orthorhombic Nb-Ru-Rh-Pt compound NbRuRhPt (Pmmm), neutral Vac_Rh center, 32-atom host supercell, chemical potentials taken from the elemental phases / DFT (LDA) (remark: doubtful: it includes the strain energy of another functional's geometry) / defect formation enthalpy ΔH_f: 3.3 eV